Calculated properties

- trigonal AgCl6MnRh in P-31c: r2SCAN with spin–orbit coupling orbital moment of Mn for c-axis magnetisation 0.005 μ_B, Mn orbital moment for magnetization along [1 −1 0] 0.004 μ_B
- tetragonal Au4Cr in I4/m: r2SCAN with spin–orbit coupling orbital moment of Cr for c-axis magnetisation -0.025 μ_B, orbital moment of Cr for a-axis magnetisation -0.021 μ_B